Simulation summary

| compound | space group | theory | shear modulus [GPa] | Young's modulus (Y) [GPa] |
|---|---|---|---|---|
| PbTeSe3 | Pnma | r2SCAN+rVV10 | 17 | 42 |
| LiAgIn₂S₄ | #82 | r2SCAN+rVV10 | 16 | 42 |
| Zn₂BeO₃ | #44 | r2SCAN+rVV10 | 64 | 172 |
| C15 ZrW₂ | - | PBEsol | 89 | 237 |
| NaPO₃ | #2 | r2SCAN | 28 | 70 |
| Fe₂MnGe | #225 | r2SCAN | 62 | 162 |
| FeCo₈ | #139 | r2SCAN+rVV10 | 112 | 285 |
| Heusler compound Ru₂CrSi | - | r2SCAN | 166 | 414 |
| LiCdGe | #14 | r2SCAN | 21 | 53 |
| ZrOs | Pm-3m | LDA | 108 | 281 |
| Ac₂O₃ | #164 | r2SCAN | 40 | 107 |
| YPt₅Si | #123 | r2SCAN | 76 | 204 |